Calculated properties

DFT (r2SCAN) run on La2AlO4 [#14] (remark: the magnetic order is undecided) finished: maximum local moment m_max = 0.12 Bohr magnetons, magnetic polarization J = 0.11 T
r²SCAN+rVV10 run on Al2RhSe5 [#6] finished: formation energy = -0.79 eV per atom
DFT (r2SCAN) run on CuZn2O3 [#6] finished: calculated density = 5.92 g cm⁻³, E_compound − E_competing phases = 94 meV per atom, cohesive energy per atom = 3.81 eV per atom
DFT (r2SCAN) run on Gd2MgO4 [P63/mmc] finished: V/N = 13.6 Å³/atom
r²SCAN+rVV10 run on TiNb4Te8 [P63/mmc], (10-10) surface finished: γ_surf = 0.69 J/m²
r²SCAN+U run on Ba3Mn2IrO9 [R-3m] finished: formation energy = -2.31 eV per atom
DFT (r2SCAN) run on TaMoC2 [#166] finished: theoretical bandgap energy = 0.00 eV
DFT (r2SCAN) run on LaMn2P2 [#139] finished: calculated density = 5.57 g cm⁻³, E_compound − E_competing phases = 9 meV per atom, cohesive energy per atom = 4.48 eV per atom, total density of states (TDOS) at EF = 0.45 per eV per atom
DFT (r2SCAN) run on Y2Zr4O11 [Cc] finished: total magnetic moment per atom = 0.00 μ_B/atom
hybrid DFT (HSE06) run on Ca2Si [#57] finished: theoretical bandgap energy = 0.67 eV [measured: Ca2Si (Pnma): band gap = 0.9 eV (298 K, from conductivity slope or optical absorption edge, not stated which)]
r²SCAN+U run on VOF [#10] finished: shear modulus G = 74 GPa, Young's modulus (Y) = 195 GPa
DFT (r2SCAN) run on LuNbO3 [#2] finished: V/N = 12.3 Å³/atom
DFT (r2SCAN) run on BiFeO3 [Cc] finished: largest altermagnetic splitting between spin-up and spin-down bands = 0.13 eV, average altermagnetic spin splitting = 0.030 eV, E(lowest non-altermagnetic order) − E(lowest altermagnetic order) = 14.4 meV per magnetic atom
DFT (r2SCAN) run on CaLuCo2C2 [#115] finished: calculated density = 6.50 g cm⁻³, E_compound − E_competing phases = 103 meV per atom, cohesive energy per atom = 5.36 eV per atom, total density of states (TDOS) at EF = 0.52 per eV per atom
DFT (r2SCAN) run on CaIn2TiO6 [#146], without spin polarization finished: calculated density = 5.68 g cm⁻³, cohesive energy per atom = 5.48 eV per atom
the learned potential PET-MAD, at its own relaxed structure and not DFT's run on Ta3Ga7O4 [#65] finished: volume V after geometry optimisation with a machine-learned force field = 16.73 Å³/atom, formation energy ΔEf with structures relaxed and evaluated by a machine-learned interatomic potential = -1.165 eV per atom, ML-potential decomposition energy (negative if stable, all structures relaxed with the same potential) = 167 meV per atom